First-principles data

According to DFT (r2SCAN), an In atom (bonded to 6 O; 2.50 Å from the defect) at interstitial H (charge +1; as a hydroxyl; nearest metals Zn at 2.4 Å, In at 2.5 Å, Zn at 2.5 Å, Ga at 2.6 Å and Zn at 2.7 Å) in amorphous In-Ga-Zn oxide (In:Ga:Zn = 3:2:1) (remark: not checked against measurements; a learned potential made the glass; without the cell's charged background, about 0.2 eV higher per unit of positive charge; with the core hole its sign may differ) has an initial-state In 1s binding-energy shift (relative to its element's mean in the defect-free film) of -0.18 eV and an initial-state In 1s binding-energy shift (relative to the same atom without the defect) of 0.27 eV.